First-principles data

At the LAK level, Al₄BAs₃Sb₂ (R3m) shows a calculated VBM–CBM gap of 0.0 eV.
At the optB86b-vdW level, CdHg₃O₄ (Pm) (+2% (010) biaxial strain, out-of-plane dimension fixed) shows a calculated smallest direct gap of 0.925 eV.
At the DFT-LDA level, ReTiMo₂Te₈ (Pmm2) shows a mean density of states in a window of roughly ±0.4 eV centred on E_F of 0.591 states/eV per atom and a maximum local spin moment of 0.000 μB.
According to r2SCAN+SOC, In₃PAsSb (P3m1) has a formation energy of -0.3 eV atom⁻¹.